{"formula": "GeMn2", "case": "thin film exposing the (10-10) face, thickness ~14 Å, Ti replacing the outermost Mn atoms", "xc": "BLYP", "work function [eV]": 3.28}
{"formula": "tetragonal C2NbTa(101)", "sg": "I41/amd, No. 141", "case": "thickness t = 8.0 Å", "xc": "r2SCAN+SOC", "work function [eV]": 3.56}
{"formula": "Pt8Ge", "sg": "I4/mmm", "case": "(001) surface, 5.9 Å film", "xc": "HSE06", "work function [eV]": 5.63}
{"formula": "NiRu3Y4", "case": "thin film exposing the (100) face, ~7 Å thick ({110} of the parent cubic lattice), outermost Ni replaced by Pd", "xc": "r²SCAN", "work function [eV]": 3.86}
{"formula": "Ca3Ga4Si2", "case": "(110) film, about 8 Å thick (on the ordered crystal's own axes), with Sr for the outermost Ca", "xc": "HSE06", "remark": "doubtful: this k-mesh is coarse for a metal", "work function [eV]": 3.65}
{"formula": "orthorhombic Ba2Pt3(110)", "sg": "Cmce, No. 64", "case": "thickness t = 9.7 Å", "xc": "AM05", "work function [eV]": 2.01}
{"formula": "trigonal HfNZr(11-20)", "sg": "P3m1, No. 156", "case": "thickness t = 8.1 Å", "xc": "mBEEF", "work function [eV]": 3.06}
{"formula": "monoclinic GeNiTa2(010)", "sg": "P21/m, No. 11", "case": "thickness t = 3.6 Å", "xc": "r2SCAN+rVV10", "work function [eV]": 4.24}
{"formula": "trigonal Al3CuPt(11-20)", "sg": "P3m1, No. 156", "case": "thickness t = 8.4 Å", "xc": "r²SCAN", "work function [eV]": 4.74}
{"formula": "Sb2Te3", "case": "Pb substituting for Sb in a sheet, 12.5% Pb", "xc": "LDA", "remark": "doubtful", "work function [eV]": 5.19}
{"formula": "tetragonal Al2InZn2(100)", "sg": "I4/mmm, No. 139", "case": "thickness t = 5.9 Å", "xc": "r2SCAN+SOC", "work function [eV]": 4.41}
{"formula": "rhombohedral Mo2O3(10-11)", "sg": "R-3c, No. 167", "case": "thickness t = 9.7 Å", "xc": "SOGGA", "work function [eV]": 3.96}
{"formula": "tetragonal ScW(001)", "sg": "P4/nmm, No. 129", "case": "thickness t = 22.5 Å", "xc": "r²SCAN", "work function [eV]": 3.00}
{"formula": "monoclinic TeTi2(100)", "sg": "C2/m, No. 12", "case": "thickness t = 14.1 Å", "xc": "v2-sregTM", "work function [eV]": 4.05}
{"formula": "orthorhombic AlLaMgNi(110)", "sg": "Cmc21, No. 36", "case": "thickness t = 4.0 Å", "xc": "HSE06", "work function [eV]": 3.38}
{"formula": "monoclinic Bi2In3La(001)", "sg": "C2/c, No. 15", "case": "thickness t = 13.8 Å", "xc": "r²SCAN", "work function [eV]": 4.09}
{"formula": "orthorhombic AuCa3Pt2(010)", "sg": "Cmmm, No. 65", "case": "thickness t = 14.7 Å", "xc": "optPBE-vdW", "work function [eV]": 2.94}
{"formula": "rhombohedral CuInSn(11-20)", "sg": "R-3m, No. 166", "case": "thickness t = 6.7 Å", "xc": "MS0", "work function [eV]": 4.30}
{"formula": "trigonal C2Ga2MoTa3(11-20)", "sg": "P3m1, No. 156", "case": "thickness t = 7.7 Å", "xc": "HISS+SOC", "work function [eV]": 3.98}
{"formula": "orthorhombic CaIrMg2(100)", "sg": "Cmcm, No. 63", "case": "thickness t = 10.6 Å", "xc": "r2SCAN+SOC", "work function [eV]": 3.36}
{"formula": "Au2Zn3", "sg": "Fdd2", "case": "(100) surface, 4.6 Å film", "xc": "SG4", "work function [eV]": 4.50}
{"formula": "Al5Cu2Ni2Ru", "case": "thin film exposing the (110) face, thickness t ≈ 8 Å (ordered-cell indices), In substitution at the outermost Al sites", "xc": "HSE06", "work function [eV]": 4.20}
{"formula": "trigonal C2Hf3N(10-10)", "sg": "P-3m1, No. 164", "case": "thickness t = 5.6 Å", "xc": "vdW-DF-cx", "work function [eV]": 4.00}
{"formula": "monoclinic Sb5Sc6Te(010)", "sg": "C2/m, No. 12", "case": "thickness t = 18.5 Å", "xc": "vdW-DF3-opt1", "work function [eV]": 4.23}
{"formula": "Cl2O2Os", "case": "neutral Cl(Os) defect in a sheet, 20-atom supercell", "xc": "r²SCAN", "work function [eV]": 7.28}
{"formula": "tetragonal IrPt8(100)", "sg": "I4/mmm, No. 139", "case": "thickness t = 8.3 Å", "xc": "r²SCAN", "work function [eV]": 5.47}
{"formula": "BaScAu", "sg": "P4/nmm", "case": "(100) surface, 9.6 Å film", "xc": "PBEsol", "work function [eV]": 2.63}
{"formula": "Ba2SrIn", "sg": "I-4", "case": "(100) surface, 14.1 Å film", "xc": "HSE06", "work function [eV]": 2.33}
{"formula": "AuAg5Zn6", "sg": "C2/m", "case": "(100) surface, 6.8 Å film", "xc": "PBEsol", "remark": "doubtful: the k-mesh, or the interpolation on it, may be too coarse", "work function [eV]": 4.71}
{"formula": "tetragonal Cu2GaHf2(101)", "sg": "P4/mbm, No. 127", "case": "thickness t = 13.2 Å", "xc": "r²SCAN", "work function [eV]": 3.67}
{"formula": "Ga2Ir2MgSc", "case": "thin film exposing the (11-20) face, thickness ~9 Å, Ge replacing the outermost Ga atoms", "xc": "r²SCAN", "remark": "doubtful", "work function [eV]": 4.39}
{"formula": "Y6GaTe5", "sg": "C2/m", "case": "(010) surface, 6.4 Å film", "xc": "r2SCAN+D3(BJ)-ATM", "work function [eV]": 2.96}